First-principles data

crystal, space group, system, method, remark, result
MoSi₂, "I4/mmm, #139", "Mg impurity, Δμ_i ≤ 0 and vacancy E_f ≥ 0 as the only bounds on the rich limits, no limits from other compounds", PBEsol on r2SCAN geometries, not checked against measurements; may not be converged with the cell's size; this route is in doubt, "equilibrium activation energy of diffusion as an interstitial, from its most stable site (Mo-rich) 7.34 eV; equilibrium activation energy of diffusion as an interstitial, from its most stable site (Si-rich) 6.44 eV"
clean Ag(111), -, "ordered monolayer of the phosphonic acid C6H7O3P (R-PO(OH)2 → RPO3H* + ½ H2, R = phenyl), packing density 4.63 molecules/nm², 2 per supercell", r2SCAN+rVV10 on rev-vdW-DF2 geometries, not checked against measurements, "reaction energy per molecule (from the uncoated surface and the gas, negative if favourable) -1.79 eV; work function of the uncoated surface 4.53 eV"
H₃O⁺-assisted cleavage of the Ge–Si bond by HF in water for the GeH₂(SiH₃)-SiH₃ cluster model of SiGe, -, "explicit solvation +3 H2O, 1 M etchant, components pre-bound, dissociative mechanism", ωB97M-V/C-PCM//B3LYP-D4, this method missed its lab check, "Gibbs energy of the reactant complex relative to the separated reactants (25 °C) 42.0 kJ/mol; Gibbs energy of the first transition state relative to the separated reactants (Ge-Si breaks and 2 H transfers, 25 °C) 190.4 kJ/mol; Gibbs energy of the intermediate relative to the separated reactants (with the bond broken and nothing in its place, 25 °C) 136.5 kJ/mol; Gibbs energy of the product complex relative to the separated reactants (25 °C) 18.0 kJ/mol"
manganese interstitial embedded in the layer of an unsupported 2H-MoSe₂ monolayer, -, -, r2SCAN+rVV10, the same atoms are lower as another defect; not checked against measurements, formation energy when neutral (from α-Mn) 2.91 eV
intermediate in the aqueous cleavage of the Ti-N bond of Ti(OOH)(OH)2-NHTi(OH)3 (a cluster model of titanium nitride in peroxide) by HF with H3O⁺, -, "3 further explicit waters, etchant at 1 mol/L, its parts already together, a path on which the metal first binds the new group; at this point: with the bond whole and a new group other than water on the metal", B3LYP-D4/C-PCM, -, angle between the new bond and the bond to the leaving group 92 degrees
the aqueous cleavage of the Sn-O bond of Sn(OH)3-OSi(OH)3 (a cluster model of a silicate of Sn) by HF with H3O⁺, -, "3 further explicit waters, etchant at 1 mol/L, its parts already together, a path on which the metal first binds the new group", r2SCAN-D4/SMD//B3LYP-D4, "this method missed its lab check; the change with temperature is unreliable; the metal has fewer neighbors than in many solids, so may react far more easily than its film; the metal may hold too few waters; ωB97M-V's barriers on metals are below measured ones; forms with a further bridge, which can be much lower, were left out", "log10 of the Eyring rate per bond in s⁻¹ (80 °C, 1 mol/L of preassociated etchant) 3.4"
PbZrO3, Pbam, Co on Zr's site, r²SCAN, -, "distance from the Co atom to its nearest neighbour, O (charge +7) 1.81 Å; displacement of the Co atom from the lattice site (charge +7) 0.19 Å; distance from the Co atom to its nearest neighbour, O (charge -2) 2.06 Å; displacement of the Co atom from the lattice site (charge -2) 0.04 Å; distance from the Co atom to its nearest neighbour, O (charge -5) 1.85 Å; displacement of the Co atom from the lattice site (charge -5) 1.29 Å"
cyclo-C(CH₂CH₃)CH₂CH₂CHCH/RuAl(110) (Al/Ru termination), -, -, rev-vdW-DF2, this method missed its lab check, formation energy (against CH4(g) and H2(g)) 4.69 eV